compound  symmetry  case  method  result
orthorhombic BaSrNiO3  Imm2  -  CHGNet 0.3.0 (machine-learned potential)  modulus of rigidity (Hill average) 30.17 GPa; E_Hill 79.67 GPa; ν (Hill average) 0.321; longitudinal sound velocity vl (polycrystalline) 4.521 km s⁻¹; S-wave velocity of the polycrystalline material 2.323 km s⁻¹; Debye temperature from elastic constants 304.7 K
tetragonal Fe4PtNi3  P4/mmm  -  EAM (force field)  V/N 11 Å³/atom
hexagonal ordered Sn0.25Ge0.75  P-6m2  -  PBE  E_f 0.0 eV atom⁻¹
monoclinic ordered W0.5Mo0.5O3  P21  uniaxial strain ∥ [100]: +2%  PBE  calculated minimum vertical band gap 1.157 eV